DFT results

With PBEsol on HSE06 geometries, we obtain for the point defect La_Hf in monoclinic HfO₂ in P2₁/c, No. 14 (charge 0, spin 1/2, about C1 symmetry, nucleus: Hf with 7 O at 2.00 to 2.30 Å, 2.1 Å from the atom with the most spin) a net spin on the atom (in its Voronoi cell) of -0.009 electrons.